First-principles data

## rutile SnO2 in P42/mnm
DFT (r2SCAN) results
formation energy from the elements: -1.9 eV atom⁻¹
experimental value: formation enthalpy = -138.1 kcal/mol (291 K)

## orthorhombic cesium gold telluride CsAuTe in Pmma
r²SCAN+rVV10 results
formation energy from the elements: -0.8 eV atom⁻¹

## hexagonal Ba-Au-Ga compound BaAuGa in P63/mmc
DFT (LDA) results
formation energy from the elements: -0.6 eV atom⁻¹

## triclinic Cr8AlY7Te8O48 in P-1
r²SCAN+U results
formation energy from the elements: -2.3 eV atom⁻¹

## rhombohedral scandium carbide Sc3C in R-3m
r²SCAN+rVV10 results
formation energy from the elements: -0.4 eV atom⁻¹

## monoclinic HgCu2GeSeS3 in Cm
r²SCAN+rVV10 results
formation energy from the elements: -0.4 eV atom⁻¹

## cubic terbium indium carbide Tb3InC in Pm-3m
DFT (r2SCAN) results
formation energy from the elements: -0.7 eV atom⁻¹

## orthorhombic cesium calcium telluride Cs2CaTe2 in Ibam
HSEsol results
formation energy from the elements: -1.4 eV atom⁻¹

## hexagonal Cd-Sn compound Cd5Sn in P-6m2
r²SCAN+rVV10 results
formation energy from the elements: 0.1 eV atom⁻¹

## orthorhombic nickel chromium oxide NiCrO4 in Cmcm
DFT (r2SCAN) results
formation energy from the elements: -1.7 eV atom⁻¹

## trigonal barium zirconium tungsten oxide Ba24Zr5WO36 in P-3
DFT (r2SCAN) results
formation energy from the elements: -3.0 eV atom⁻¹

## tetragonal barium silver antimonide BaAg2Sb2 in P4/nmm
r²SCAN+rVV10 results
formation energy from the elements: -0.6 eV atom⁻¹

## hexagonal niobium tungsten selenide Nb3WSe8 in P63/mmc
r²SCAN+rVV10 results
formation energy from the elements: -0.9 eV atom⁻¹

## RhZn in Pm-3m
DFT (r2SCAN) results
formation energy from the elements: -0.4 eV atom⁻¹

## rhombohedral Nb2PbO6 in R3m
DFT (r2SCAN) results
formation energy from the elements: -2.6 eV atom⁻¹

## rhombohedral titanium nitride Ti3N2 in R-3c
DFT-PBEsol results
formation energy from the elements: -1.6 eV atom⁻¹